{"compound": "low-density amorphous InGaZnO₄ (5.24 g/cm³)", "system": "O atom (bonded to 2 In and 1 Zn; to 3 In and 1 Zn without the defect; 2.98 Å from the defect) at interstitial H (charge -1; as a hydroxyl; nearest metals Zn at 2.5 Å, Ga at 2.5 Å, In at 2.6 Å, In at 2.7 Å and Zn at 3.0 Å)", "method": "DFT-r2SCAN", "remark": "not checked against measurements; a learned potential made the glass; metals trap two of the electrons, and in HSE06 such forms are almost never as stable as charge +1; includes a lasting rearrangement of the glass; without the cell's charged background, about 0.2 eV higher per unit of positive charge; with the core hole its sign may differ", "O 1s XPS binding energy shift (initial-state approximation) referenced to the mean of all O sites in the defect-free film [eV]": -0.35, "change in the atom's initial-state O 1s binding energy on introducing the defect [eV]": -0.22}
{"compound": "CH₂ on Ir(111) with 5.8 preadsorbed I atoms per nm²", "system": "1.03 nm² surface supercell", "method": "r2SCAN+rVV10//rev-vdW-DF2", "remark": "the same calculation in rev-vdW-DF2 missed its lab check on clean surfaces; an adsorbed state may be short-lived", "formation energy referenced to gas-phase CH₄ and H₂ [eV]": 1.13, "ΔΔE_ads vs. clean surface (positive = weaker binding) [eV]": 0.49}
{"compound": "wurtzite GaN with Sc on 25% of the cation sites, with the dopants confined to every second basal plane", "system": "stress-free, Ga36Sc12N48 cell", "method": "DFT-r2SCAN", "remark": "not checked against measurements", "stiffened longitudinal acoustic velocity along c [km/s]": 7.54}
{"compound": "hydrolysis of the Si–C bond in Si(CH₂SiH₃)(OH)₂-CH₂SiH₃ (a cluster model of SiC or SiCO) by water in aqueous solution", "system": "associative mechanism in pure water, 3 extra explicit H2O, alternative to the lowest-energy path found", "method": "PBE0-D3(BJ)/SMD//B3LYP-D4", "remark": "this method missed its lab check", "ΔG‡(25 °C, largest rise from reactants or any earlier minimum) [kJ mol⁻¹]": 182.9}
{"compound": "3R-MoS₂", "system": "As replacing Mo", "method": "r2SCAN+rVV10 with HSE06 band edges", "remark": "this method missed its lab check", "(0/1-) defect level above the top of the valence band [eV]": 0.30, "(0/1-) defect level below the bottom of the conduction band [eV]": 1.13}
{"compound": "pristine W(110)", "system": "reaction Mo(NMe2)4 → C8H23MoN4* + H* (by C-H scission; Mo(NMe2)4 = tetrakis(dimethylamido)molybdenum) at a full inhibitor layer of acetylacetone (enol) (bound by Hacac → C5H7O2* + ½ H2; 2.7 per nm²), 1.48 nm² surface unit cell, gas-phase pressure of 10 Pa", "method": "transition-state theory on r2SCAN+rVV10", "remark": "not checked against measurements; a product has no bond to the surface, and might desorb; with estimated vibrations", "log kb (base 10, backward reaction, s⁻¹) at 250 °C": 0.1}
{"compound": "6-atom molybdenum cluster on the (0001) surface of ruthenium", "system": "most stable isomer lying flat on the surface", "method": "r2SCAN+rVV10", "shortest Mo-Mo internuclear distance in the cluster [angstrom]": 2.44, "distance to the nearest surface Ru atom [angstrom]": 2.36, "Bader net charge on the supported cluster (positive = electron-deficient) [e]": 1.70, "cluster net spin magnetic moment from Hirshfeld analysis [μ_B]": 0.7, "cluster–support adhesion energy, E_adh (gas-phase cluster fixed in the adsorbed geometry as reference, positive for binding) [eV]": 20.81}
{"compound": "the gas-phase ion-pair formation e⁻ + AlH2(tBu) → AlH2⁻ + tBu⁺ + e⁻", "method": "r2SCAN-D4//ωB97X-D3(BJ)", "remark": "not checked against measurements", "minimum energy thermochemically required for the reaction at 0 K [eV]": 8.39}
{"compound": "monoclinic HfO₂", "system": "Rh in an interstitial position, total magnetic moment 0 μB for q = +3 and 1 μB for q = +2", "method": "DD-r2SCAN + one-dimensional multiphonon theory with HSE06 coupling", "remark": "a lower electronic state was found; the host also self-traps holes; the repulsion is overstated; depends on where the coupling is taken; such values missed their lab check badly, and real capture can be far faster", "direct multiphonon hole capture cross-section at 300 K, charge state +2 [cm²]": 6.4e-22}
{"compound": "wurtzite GaN", "space_group": "P63mc", "system": "B on Ga's site next to a vacancy of Ga, net spin 2 μB at charge +1 and 3 μB at charge 0", "method": "DFT-HSE06", "remark": "the same atoms are lower as another defect; may be a broken-symmetry spin state; the spin is unsure; such barriers missed their lab check, and real ones can be far lower", "non-radiative electron-capture barrier by Marcus theory, starting from charge state +1 [eV]": 2.17, "Eb (Marcus), hole capture, q = 0 [eV]": 0.05}
{"compound": "bare α-Al2O3(0001)", "system": "N atom (in H8NSi3; bonded to 3 Si, and to Al of the surface) of reacted trisilylamine (split into H8NSi3 (on Al and O) and H (on Al)), coverage 0.73 per nm²", "method": "r2SCAN on r2SCAN+rVV10 geometries", "remark": "other products may be lower", "Bader atomic charge q(N) in the electronic ground state [e]": -2.33, "Bader charge of N with the core hole (hole charge included) [e]": -1.75, "increase in the adsorbate's Bader electron population with the core hole (an overestimate of the charge transfer)": 0.17}
{"compound": "e + CoCl₂(pyridine) → CoCl₂⁻ + pyridine (dissociative attachment, gas phase)", "system": "py: pyridine", "method": "r2SCAN-D4//ωB97X-D3(BJ)", "remark": "not checked against measurements", "minimum energy thermochemically required for the reaction at 0 K [eV]": -1.19}
{"compound": "TiN", "space_group": "Fm-3m", "system": "freestanding 2.96-nm-thick (100)-oriented thin film, 14-monolayer film, J ∥ [001], 300 K", "method": "DFT-r2SCAN", "remark": "not checked against measurements", "ballistic electrical conductance per unit width with a rigid -0.2 eV shift of the Fermi level [G₀/nm]": 39.7, "ballistic electrical conductance per unit width with a rigid -0.1 eV shift of the Fermi level [G₀/nm]": 40.3, "ballistic electrical conductance per unit width with a rigid +0.1 eV shift of the Fermi level [G₀/nm]": 42.8, "ballistic electrical conductance per unit width with a rigid +0.2 eV shift of the Fermi level [G₀/nm]": 44.2}
{"compound": "α-cristobalite SiO2(101) with 4.9 single silanols per nm²", "system": "Cl atom (in C10H10ClHf; bonded to Hf; accepting 2 H bonds from O) of the adsorbed product of the step O-H* + HfCp2Cl2 → O-Hf(C5H5)2Cl* + HCl, coverage 0.61 per nm²", "method": "PBEsol ΔSCF on r2SCAN+rVV10 geometries", "remark": "not checked against measurements; the product may have lower forms", "core-level Cl 2p3/2 binding-energy shift (relative to Cl bonded to Hf in gaseous HfCp2Cl2) [eV]": 0.59}
{"compound": "antipolar orthorhombic (Pbca) Hf0.5Zr0.5O2 with Al on 6.25% of the cation sites and compensating vacancies on 1.56% of the O sites", "system": "clamped to the polar phase's (111) plane at -3% biaxial strain, in its own lowest orientation, one quasi-random Hf15Zr15Al2O63 cell", "method": "r2SCAN+rVV10", "remark": "not checked against measurements", "smallest of the three pseudocubic lattice parameters [angstrom]": 4.940, "bpc (apc ≤ bpc ≤ cpc) [angstrom]": 5.015, "longest pseudocubic axis [angstrom]": 5.180}
{"compound": "CH₃O adsorbed on the Rh(111) surface precovered with 6.0 × 10^14 CO/cm²", "system": "1.01 nm² surface supercell", "method": "rev-vdW-DF2", "remark": "this method missed its lab check on clean surfaces", "formation energy (gas-phase references: CH₄, H₂O, H₂) [eV]": 0.61, "ΔΔE_ads vs. clean surface (positive = weaker binding) [eV]": -0.23}
{"compound": "the gas-phase dissociative electron attachment e⁻ + RuMeF2 → RuMeF⁻ + F", "method": "ωB97M-V//ωB97X-D3(BJ)", "remark": "not checked against measurements; a structure keeps a stray imaginary mode", "minimum energy thermochemically required for the reaction at 0 K [eV]": 2.82}
{"compound": "rock salt Al0.75Sc0.25N with Hf on 8.33% of the cation sites and C on 8.33% of the anion sites", "system": "stress-free, one quasi-random Al32Sc12Hf4C4N44 cell", "method": "DFT-r2SCAN", "remark": "not checked against measurements", "lattice constant a [angstrom]": 4.247}
{"compound": "Cu2O(100) with 5.6 bridging OH per nm² (a model of copper's native oxide)", "system": "reaction TiCl4 → TiCl3* + Cl* (with one of the surface's OH pulled off it and onto the Ti, so that the unit has no bond to the surface), 1.43 nm² cell", "method": "r2SCAN+rVV10", "dTS(Ti–O) of the bond formed in the reaction [angstrom]": 1.80, "dTS(Cl–Cu) of the bond formed in the reaction [angstrom]": 2.94, "dTS(Ti–Cl) of the bond cleaved in the reaction [angstrom]": 2.58, "lower bound on ν_imag of the transition state [cm^-1]": 36}
{"compound": "the Σ19 (116)[1-10] symmetric tilt grain boundary in fcc Al", "method": "r2SCAN + Landauer transport", "remark": "this method missed its lab check; a lower structure may exist", "RA product [fΩ m²]": 0.342, "mean electron reflection probability [%]": 33.3, "Landauer conductance per unit cross-sectional area [×10¹⁵ S/m²]": 0.9717}
{"compound": "a-In–Ga–Zn–O with cation ratio In:Ga:Zn = 5:1:6", "system": "O atom (neighbours Zn at 1.96 Å (which has 4 O), Zn at 1.99 Å (4 O), In at 2.05 Å (5 O); 3.53 Å from the defect) at an O vacancy (charge 0; the missing O was bonded to 2 In and 1 Ga; nearest metals Ga at 1.5 Å, In at 1.8 Å, Zn at 3.2 Å, In at 3.3 Å and Zn at 3.4 Å)", "method": "LAK with a full core hole on r2SCAN geometries", "remark": "such values missed their lab check; a learned potential made the glass; includes a lasting rearrangement of the glass", "chemical shift of the O K absorption edge onset vs. the same atom with the defect absent [eV]": 0.59, "centre-of-gravity shift of the O K-edge absorption spectrum with respect to the same atom in the defect-free cell [eV]": 0.03}
{"compound": "wurtzite AlN(0001) film sandwiched between O-terminated RuO₂(100) electrodes under short-circuit conditions", "system": "8 cation planes thick, rutile RuO2 strained to fit the film, single domain, at the interface that the polarization points away from", "method": "r2SCAN+rVV10", "remark": "not checked against measurements; an electrode reconstructed; an interface reacted", "surface density of contacts between the film's Al and the electrode's Ru [per nm²]": 6.0, "d_min(Al_film–Ru_electrode) [angstrom]": 2.83, "average Al(film)–Ru(electrode) contact distance [angstrom]": 3.11}
{"compound": "first transition state in the aqueous cleavage of the B-N bond of B(OH)2-NHB(NH2)2 (a cluster model of boron nitride) by acid hydrolysis with H3O⁺", "system": "3 further explicit waters, etchant at 1 mol/L, associative path; at this point: B-O forms", "method": "B3LYP-D4/C-PCM", "length of the B–N bond to the leaving group [angstrom]": 1.557, "imaginary frequency (absolute value) [cm^-1]": 172, "bond-forming B–O distance [angstrom]": 2.070, "∠(incoming group···central atom–leaving group) [deg]": 93}
{"compound": "bare CoSi₂(111) slab whose topmost trilayer is Si–Co–Si", "system": "C atom (in C6H16NSi; bonded to 3 H and C; one of 4 alike) of reacted SiH3(NiPr2) (split into C6H16NSi (on Co and Si) and H (on Co and Si)), adsorbate coverage of 0.91 per nm²", "method": "r2SCAN ΔSCF on r2SCAN+rVV10 geometries", "remark": "its lab check passed, but had no case like this; other products may be lower", "binding energy Eb of the carbon 1s level with respect to the Fermi energy after calibration to one experimental line [eV]": 284.32}
{"compound": "an O vacancy in amorphous In-Ga-Zn oxide (In:Ga:Zn = 2:3:1)", "system": "174-atom sample no. 2", "method": "DD-PBE0", "remark": "a learned potential made the glass; not checked against measurements; the highest saddle's energy is only estimated; corrected for the glass's own relaxation", "Em (long-range, from the deepest site), q = +2 [eV]": 1.97}
{"compound": "amorphous In-Ga-Zn oxide (In:Ga:Zn = 10:1:1)", "system": "O atom (bonded to 3 In and 1 Zn; 2.84 Å from the defect) at interstitial H (charge +1; as a hydroxyl; nearest metals Zn at 2.4 Å, In at 2.6 Å, Ga at 2.6 Å, In at 2.7 Å and In at 2.8 Å)", "method": "LAK on r2SCAN geometries", "remark": "such values missed their lab check; a learned potential made the glass", "¹⁷O quadrupolar coupling constant C_Q [MHz]": -1.19}
{"compound": "MoF₆ on Mo(110) with 7.1 preadsorbed F atoms per nm²", "system": "1.12 nm² surface supercell", "method": "RPBE//rev-vdW-DF2", "remark": "the same calculation in rev-vdW-DF2 missed its lab check on clean surfaces; the layer rearranges into a higher form than its reference, and a lower one may exist; an adsorbed state may be short-lived", "adsorption energy (negative values indicate binding) [eV]": -0.58, "ΔΔE_ads vs. clean surface (positive = weaker binding) [eV]": 0.88}
{"compound": "gas-phase reaction Zr(NH2)3(NMe2) → Zr(NH2)2(NMe2) + NH2", "method": "CCSD(T)//PBE0-D3(BJ)", "remark": "not checked against measurements", "BDE at 298 K [kJ mol⁻¹]": 410.0}
{"compound": "gas-phase ion-pair dissociation e⁻ + AlHI₂ → AlHI⁺ + I⁻ + e⁻", "method": "CCSD(T)//ωB97X-D3(BJ)", "remark": "not checked against measurements", "minimum energy thermochemically required for the reaction at 0 K [eV]": 7.61}
{"compound": "T-phase (P4mm) PbTiO₃ (001) layer between two grounded Pt (001) contacts", "system": "17 cation planes thick, ending in TiO2, fcc Pt strained to fit the film, abrupt single-domain model, with Nb in place of all the outermost cations at its top interface, polarized away from the top interface", "method": "r2SCAN+rVV10", "remark": "not checked against measurements", "top-interface n-type SBH change from its stoichiometric value [eV]": -0.43}
{"compound": "gas-phase ion-pair formation e⁻ + GeMe2I2 → GeMeI2⁻ + CH3⁺ + e⁻", "method": "ωB97M-V//ωB97X-D3(BJ)", "remark": "not checked against measurements", "minimum energy thermochemically required for the reaction at 0 K [eV]": 9.80}
{"compound": "the reaction SiH2Cl2* → SiH2Cl* + Cl* on Co/Si-terminated CoSi(100) precovered with 20.5 Co per nm²", "system": "1.17 nm² cell", "method": "rev-vdW-DF2", "remark": "this method missed its lab check on clean surfaces' barriers; an adsorbed state may be short-lived; the saddle is mainly another motion than the bond's breaking; further bonds break past the saddle", "activation energy of the reverse reaction from the separately adsorbed products [eV]": 2.47}